Simulation summary

formula & symmetry & system & functional & surface formation energy [J/m2] \\
\hline
monoclinic InGaO3 & C2/m & (100) surface, 19.1 Å film & SevenNet-0 (machine-learned potential) & 0.37 \\